r2SCAN meta-GGA gives PdTi2HfN (P4/mmm) an interband ε2 averaged over 800–2500 nm of 28.